Simulation summary

## monolayer gallium selenide in contact with titanium(0001)
r2SCAN+rVV10 results
remark: the sheet didn't stay whole
work of separation without relaxation: 5.007 J/m^2
interlayer distance: 1.899 angstrom
work function Φ of the contact: 4.753 eV
vacuum level with the sheet relative to that without it: 0.194 eV

## monolayer α-In₂Se₃ (tetrahedral indium down) in contact with rhodium(111)
r2SCAN+rVV10 results
work of separation without relaxation: 1.215 J/m^2
interlayer distance: 2.235 angstrom
work function Φ of the contact: 5.229 eV
vacuum level with the sheet relative to that without it: 0.639 eV

## monolayer MoSi2N4 on Sb(01-12)
r2SCAN+rVV10 results
work of separation without relaxation: 0.311 J/m^2
interlayer distance: 3.538 angstrom
work function Φ of the contact: 4.243 eV
vacuum level with the sheet relative to that without it: -0.274 eV

## monolayer α-In₂Se₃ (octahedral indium down) in contact with nickel(111)
r2SCAN+rVV10 results
remark: the sheet didn't stay whole
work of separation without relaxation: 1.968 J/m^2
interlayer distance: 1.995 angstrom
work function Φ of the contact: 4.991 eV
vacuum level with the sheet relative to that without it: -0.883 eV